DFT results

| crystal | system | theory | remark | average high-frequency dielectric constant ε∞ |
|---|---|---|---|---|
| Ge-substituted Hf0.5Zr0.5O2 with the tetragonal P42/nmc structure and an Ge cation fraction of 9.38% | stress-free, one quasi-random Zr15Hf14Ge3O64 cell | HSE | not checked against measurements; the tetragonal cell is distorted, and is tetragonal only on average | 4.50 |